First-principles data

FeMn2Ni9 [P-3m1, trigonal]; PBEsol+DMFT; largest lasting moment of a d shell in the paramagnet: 3.478 μB; largest instantaneous moment of a d shell: 3.646 μB
PdCo2B [Cmcm]; PBEsol+DMFT; largest lasting moment of a d shell in the paramagnet: 0.597 μB; largest instantaneous moment of a d shell: 1.535 μB; mass enhancement of the quasiparticles: 1.968
Co2CuSn2 [Pmma, orthorhombic], (100)-plane biaxial strain: +0.8%; PBEsol+DMFT; largest lasting moment of a d shell in the paramagnet: 0.279 μB; largest instantaneous moment of a d shell: 1.382 μB; mass enhancement of the quasiparticles: 1.482
Ge4Mn [Fmmm, orthorhombic]; PBEsol+DMFT; largest lasting moment of a d shell in the paramagnet: 1.073 μB; largest instantaneous moment of a d shell: 2.095 μB; mass enhancement of the quasiparticles: 2.222
1T-S2V, at 6 gigapascals; PBEsol+DMFT; largest lasting moment of a d shell in the paramagnet: 0.306 μB; largest instantaneous moment of a d shell: 1.811 μB; mass enhancement of the quasiparticles: 1.304
Hf2Mn3Re [R-3m, rhombohedral]; PBEsol+DMFT; largest lasting moment of a d shell in the paramagnet: 1.057 μB; largest instantaneous moment of a d shell: 2.283 μB; mass enhancement of the quasiparticles: 2.053
MnPb4Se2Te3 [I4mm, tetragonal]; PBEsol+DMFT (remark: not the ground state); largest lasting moment of a d shell in the paramagnet: 4.852 μB; largest instantaneous moment of a d shell: 4.868 μB
Pd3Pt3NiSn [Amm2]; PBEsol+DMFT; largest lasting moment of a d shell in the paramagnet: 0.532 μB; largest instantaneous moment of a d shell: 1.084 μB; mass enhancement of the quasiparticles: 1.331
LiOPTi [Pmma, orthorhombic]; PBEsol+DMFT; largest lasting moment of a d shell in the paramagnet: 0.000 μB; largest instantaneous moment of a d shell: 1.368 μB
Cu3Ni4 [I4/mmm, tetragonal], (001)-plane biaxial strain: +1.5%; PBEsol+DMFT; largest lasting moment of a d shell in the paramagnet: 0.293 μB; largest instantaneous moment of a d shell: 1.014 μB; mass enhancement of the quasiparticles: 2.132
IrV7 [I4/mmm, tetragonal]; PBEsol+DMFT; largest lasting moment of a d shell in the paramagnet: 0.275 μB; largest instantaneous moment of a d shell: 1.901 μB; mass enhancement of the quasiparticles: 1.268
BaNi4O8 [R-3m, rhombohedral]; PBEsol+DMFT; largest lasting moment of a d shell in the paramagnet: 1.728 μB; largest instantaneous moment of a d shell: 1.809 μB
MnNi2 [P-3m1, trigonal]; PBEsol+DMFT (remark: not the ground state); largest lasting moment of a d shell in the paramagnet: 3.194 μB; largest instantaneous moment of a d shell: 3.433 μB
MnZnZr2 [P4/mmm, tetragonal], at 5 gigapascals; PBEsol+DMFT; largest lasting moment of a d shell in the paramagnet: 0.540 μB; largest instantaneous moment of a d shell: 1.995 μB; mass enhancement of the quasiparticles: 1.298
Mn2Ni2PdPt [P4/mmm, tetragonal]; PBEsol+DMFT; largest lasting moment of a d shell in the paramagnet: 3.701 μB; largest instantaneous moment of a d shell: 3.827 μB
FeMn2Pb3 [Cmmm, orthorhombic]; PBEsol+DMFT; largest lasting moment of a d shell in the paramagnet: 2.910 μB; largest instantaneous moment of a d shell: 3.208 μB
Hf2NiSi3 [Fmmm]; PBEsol+DMFT; largest lasting moment of a d shell in the paramagnet: 0.016 μB; largest instantaneous moment of a d shell: 0.944 μB; mass enhancement of the quasiparticles: 1.028
GeMnO2 [Cmc21, orthorhombic], (010)-plane biaxial strain: -1%; PBEsol+DMFT; largest lasting moment of a d shell in the paramagnet: 4.764 μB; largest instantaneous moment of a d shell: 4.789 μB
B2Co2Y [I4/mmm, tetragonal]; PBEsol+DMFT; largest lasting moment of a d shell in the paramagnet: 0.057 μB; largest instantaneous moment of a d shell: 1.408 μB; mass enhancement of the quasiparticles: 1.145
AlRhSr2 [R3m, rhombohedral]; PBEsol+DMFT; largest lasting moment of a d shell in the paramagnet: 0.022 μB; largest instantaneous moment of a d shell: 1.008 μB; mass enhancement of the quasiparticles: 1.017
PtMoO4 [P2/c], on the lattice of NiMoO4; PBEsol+DMFT; largest lasting moment of a d shell in the paramagnet: 0.164 μB; largest instantaneous moment of a d shell: 1.631 μB; mass enhancement of the quasiparticles: 1.148
Al5Mo [R-3c, rhombohedral]; PBEsol+DMFT; largest lasting moment of a d shell in the paramagnet: 0.085 μB; largest instantaneous moment of a d shell: 1.727 μB; mass enhancement of the quasiparticles: 1.050
HfMoPtS6 [P3m1, trigonal]; PBEsol+DMFT; largest lasting moment of a d shell in the paramagnet: 0.306 μB; largest instantaneous moment of a d shell: 1.876 μB; mass enhancement of the quasiparticles: 1.296
CaLa2O6Rh [R-3, rhombohedral], (0001)-plane biaxial strain: -2.25%; PBEsol+DMFT; largest lasting moment of a d shell in the paramagnet: 0.805 μB; largest instantaneous moment of a d shell: 1.398 μB